Calculations on palladium(II) chloride (space group #12) with HSE06 yield a calculated band gap of 2.21 eV.
Calculations on 1T-TiSeS with HSE06 with spin-orbit coupling yield a calculated band gap of 0.00 eV.
With r2SCAN, we obtain for Sr2Al2SnSi (space group #25) a calculated band gap of 0.00 eV.
With HSE06, we obtain for KNa3H4 (space group Pm-3m) a calculated band gap of 3.96 eV.